| compound | symmetry | case | functional | remark | result |
|---|---|---|---|---|---|
| ZnInGaO4 | R3m, #160 | vanadium substitutional on indium | HSE06 | - | nearest-neighbour distance dNN of V (neighbour: O), charge +2 1.73 Å; magnitude of the V displacement from its lattice site for defect charge +2 0.28 Å; nearest-neighbour distance dNN of V (neighbour: O), charge +1 1.92 Å; magnitude of the V displacement from its lattice site for defect charge +1 0.03 Å; nearest-neighbour distance dNN of V (neighbour: O), charge 0 2.05 Å; magnitude of the V displacement from its lattice site for defect charge 0 0.01 Å |
| vanadium on W's site beside O on Se's site in free-standing monolayer 2H-WSe2 | - | - | HSE06 | such sites, shapes and spins missed their lab check | d_min(V–O) in charge state 0 1.97 Å; Bader charge on V (q = 0) 1.41 e; d_min(O–V) in charge state 0 1.97 Å; Bader charge on O (q = 0) -1.18 e; μ_spin, net, at charge -1 0.0 μ_B; d_min(V–O) in charge state -1 2.00 Å |
| alpha-quartz SiO2 | - | vanadium substitutional on silicon | r²SCAN | - | nearest-neighbour distance dNN of V (neighbour: O), charge 0 1.78 Å; magnitude of the V displacement from its lattice site for defect charge 0 0.08 Å; nearest-neighbour distance dNN of V (neighbour: O), charge -1 1.87 Å; magnitude of the V displacement from its lattice site for defect charge -1 0.12 Å |
| rutile TiO2 | P42/mnm | vanadium (V, which isn't a vacancy) on Ti's site | DD-RSH-CAM | - | nearest-neighbour distance dNN of V (neighbour: O), charge +1 1.70 Å; magnitude of the V displacement from its lattice site for defect charge +1 0.27 Å; nearest-neighbour distance dNN of V (neighbour: O), charge 0 1.76 Å; magnitude of the V displacement from its lattice site for defect charge 0 0.14 Å; nearest-neighbour distance dNN of V (neighbour: O), charge -1 2.01 Å; magnitude of the V displacement from its lattice site for defect charge -1 0.00 Å |
| B-Ta2O5 | - | vanadium substitutional on tantalum | DD-RSH-CAM | - | nearest-neighbour distance dNN of V (neighbour: O), charge -2 1.89 Å; magnitude of the V displacement from its lattice site for defect charge -2 0.10 Å; nearest-neighbour distance dNN of V (neighbour: O), charge -3 2.01 Å; magnitude of the V displacement from its lattice site for defect charge -3 0.12 Å |
| β-Ga2O3 | C2/m, #12 | vanadium substitutional on gallium, Wyckoff position 4i, 6-fold coordinated by O, average bond length 2.00 Å | HSE06 | - | nearest-neighbour distance dNN of V (neighbour: O), charge +2 1.71 Å; magnitude of the V displacement from its lattice site for defect charge +2 0.17 Å; nearest-neighbour distance dNN of V (neighbour: O), charge +1 1.85 Å; magnitude of the V displacement from its lattice site for defect charge +1 0.03 Å; nearest-neighbour distance dNN of V (neighbour: O), charge 0 1.94 Å; magnitude of the V displacement from its lattice site for defect charge 0 0.03 Å |
| tetragonal rutile SnO2 | - | vanadium substitutional on tin | DD-RSH-CAM | - | nearest-neighbour distance dNN of V (neighbour: O), charge +1 1.86 Å; magnitude of the V displacement from its lattice site for defect charge +1 0.01 Å; nearest-neighbour distance dNN of V (neighbour: O), charge 0 1.95 Å; magnitude of the V displacement from its lattice site for defect charge 0 0.00 Å; nearest-neighbour distance dNN of V (neighbour: O), charge -1 2.04 Å; magnitude of the V displacement from its lattice site for defect charge -1 0.00 Å |
| bromellite (BeO) | - | vanadium substitutional on beryllium | DD-RSH-CAM | - | nearest-neighbour distance dNN of V (neighbour: O), charge -3 1.99 Å; magnitude of the V displacement from its lattice site for defect charge -3 0.19 Å; nearest-neighbour distance dNN of V (neighbour: O), charge -4 2.03 Å; magnitude of the V displacement from its lattice site for defect charge -4 0.10 Å |
| hexagonal La2O3 | P-3m1, #164 | vanadium substitutional on lanthanum | DD-RSH-CAM | - | nearest-neighbour distance dNN of V (neighbour: O), charge -4 2.09 Å; magnitude of the V displacement from its lattice site for defect charge -4 0.63 Å |